Calculations on a (111) slab of AsIO5 [Cc, #9] with r2SCAN yield a specific surface energy of 0.35 J/m2.